Q: What does an index that was given by hand give for Cu1 Sb3 Zr2 (P-4m2, #115) (gap: HSE06, wavelength: 365, period: 100, width: 30, height: 150) (remark: with an index that was given by hand)?
A: The wire-grid extinction ratio at 365 nm is 34.9 dB, the wire-grid transmittance at 365 nm is 68 %, the film's refractive index n at 365 nm is 2.61 and the film's extinction coefficient k at 365 nm is 3.44.

Task: estimate the Meep, on r²SCAN result for CaPb2RuO6 (P21/c) (gap: HSE06, wavelength: 365, period: 100, width: 30, height: 150).
Answer: wire-grid extinction ratio at 365 nm 8.8 dB and wire-grid transmittance at 365 nm 73 %

Task: estimate the Meep, on r²SCAN result for Si5 Sr4 Zn3 (P-6m2, #187).
Answer: wire-grid extinction ratio at 365 nm 25.5 dB and wire-grid transmittance at 365 nm 65 %

Task: estimate the Meep, on r²SCAN result for Si1 Tc1 Y1 (P4/nmm, #129).
Answer: wire-grid extinction ratio at 365 nm 27.6 dB and wire-grid transmittance at 365 nm 66 %

Task: estimate the Meep, on r²SCAN result for Pd4 Th1 (Imma, #74).
Answer: wire-grid extinction ratio at 365 nm 35.0 dB and wire-grid transmittance at 365 nm 64 %

Task: estimate the Meep, on r²SCAN result for Na1 Sr7 (Fm-3m, #225).
Answer: wire-grid extinction ratio at 365 nm 4.8 dB and wire-grid transmittance at 365 nm 44 %

Task: estimate the Meep, on r²SCAN result for B4 Y1 Zr1 (P6/mmm, #191).
Answer: wire-grid extinction ratio at 365 nm 29.4 dB and wire-grid transmittance at 365 nm 65 %

Q: What does Meep, on r²SCAN+rVV10 give for Ba3 Ir1 N3 (P63/m, #176)?
A: The wire-grid extinction ratio at 365 nm is 11.4 dB and the wire-grid transmittance at 365 nm is 77 %.

Q: What does Meep, on r²SCAN+U with the gap of HSE06 give for Ni5 O8 (R-3m, #166)?
A: The wire-grid extinction ratio at 365 nm is 25.8 dB and the wire-grid transmittance at 365 nm is 66 %.

Q: What does Meep, on r²SCAN give for Ga1 Ir1 O6 Sr2 (C2/m, #12)?
A: The wire-grid extinction ratio at 365 nm is 4.1 dB and the wire-grid transmittance at 365 nm is 80 %.

Task: estimate the Meep, on r²SCAN result for Bi1 Sc2 Tm1 (Cmcm, #63).
Answer: wire-grid extinction ratio at 365 nm 28.6 dB and wire-grid transmittance at 365 nm 65 %

Q: What does Meep, on r²SCAN give for Hf3 N1 Zr1 (C2/m, #12)?
A: The wire-grid extinction ratio at 365 nm is 25.5 dB and the wire-grid transmittance at 365 nm is 65 %.

Task: estimate the Meep, on r²SCAN result for Sr4V3O10 (I4/mmm).
Answer: wire-grid extinction ratio at 365 nm 9.8 dB and wire-grid transmittance at 365 nm 76 %

Task: estimate the Meep, on r²SCAN result for AgCuSe3 (C2/c).
Answer: wire-grid extinction ratio at 365 nm 15.4 dB and wire-grid transmittance at 365 nm 70 %

Q: What does Meep, on r²SCAN give for beta-MoGe2 (I4/mmm)?
A: The wire-grid extinction ratio at 365 nm is 43.2 dB and the wire-grid transmittance at 365 nm is 63 %.

Q: What does Meep, on r²SCAN with the gap of HSE06 give for As1 Sb3 Sn2 Zn2 (C2, #5) (gap: HSE06, wavelength: 365, period: 100, width: 30, height: 220)?
A: The wire-grid extinction ratio at 365 nm is 61.1 dB and the wire-grid transmittance at 365 nm is 49 %.

Task: estimate the Meep, on r²SCAN result for Ir2 La8 Ru3 (C2/m, #12).
Answer: wire-grid extinction ratio at 365 nm 30.7 dB and wire-grid transmittance at 365 nm 66 %

Task: estimate the Meep, on r²SCAN+U with the gap of HSE06 result for Mg8 O16 V5 (C2/m, #12) (gap: HSE06, wavelength: 365, period: 100, width: 30, height: 150).
Answer: wire-grid extinction ratio at 365 nm 0.9 dB and wire-grid transmittance at 365 nm 93 %

Q: What does Meep, on r²SCAN give for Al1 Fe1 Pu1 (C2/m, #12)?
A: The wire-grid extinction ratio at 365 nm is 28.8 dB and the wire-grid transmittance at 365 nm is 66 %.

Q: What does Meep, on r²SCAN+U with the gap of HSE06 give for copper metavanadate (P-1, #2)?
A: The wire-grid extinction ratio at 365 nm is 0.5 dB and the wire-grid transmittance at 365 nm is 96 %.

Task: estimate the Meep, on r²SCAN with the gap of HSE06 result for Ca2 La1 O6 Ru1 (Pc, #7).
Answer: wire-grid extinction ratio at 365 nm 3.5 dB and wire-grid transmittance at 365 nm 88 %

Task: estimate the Meep, on r²SCAN result for Sm2Ho3Si4 (P21/c).
Answer: wire-grid extinction ratio at 365 nm 25.8 dB and wire-grid transmittance at 365 nm 65 %

Q: What does an index that was given by hand give for Mn1 Si1 Y1 (P4/nmm, #129) (gap: HSE06, wavelength: 365, period: 100, width: 30, height: 150) (remark: with an index that was given by hand)?
A: The wire-grid extinction ratio at 365 nm is 25.0 dB, the wire-grid transmittance at 365 nm is 66 %, the film's refractive index n at 365 nm is 1.98 and the film's extinction coefficient k at 365 nm is 2.63.

Task: estimate the Meep, on r²SCAN result for Ba4Nb25O40 (P2/m).
Answer: wire-grid extinction ratio at 365 nm 11.9 dB and wire-grid transmittance at 365 nm 70 %